Computed values

Fe3O4 in Cmcm, No. 63, Fe-site Ir (site 1 of 2), 1 in 18 | PBEsol (remark: not the ground state; doubtful: the cells may differ in a second way, such as a distortion that only some of them made, so their differences needn't come from the stated change) | density of states within about 0.4 eV of the Fermi level: 0.820 states/eV per atom | spin polarisation near the Fermi level: -60.22 % | net spin moment of the cell: 66.71 μB | largest spin moment on one atom: 3.642 μB
W2Mo2P5As3 in Cm, neutral Mo-on-W antisite (next to 3 As and 4 P), 36-atom cell | PBEsol | density of states within about 0.4 eV of the Fermi level: 0.217 states/eV per atom